DFT results

Calculations on Si: silicon with 1 B, 1 O and 1 H added, and 2 Si removed, structure d68aed with PBEsol yield an energy change from the start of 0.35 eV.
Calculations on HfO2: polar orthorhombic HfO2 with 1 O, 1 Y and 2 H added, and 1 Hf removed, in charge state +1, structure 28480a with r²SCAN yield an energy change from the start of -0.65 eV.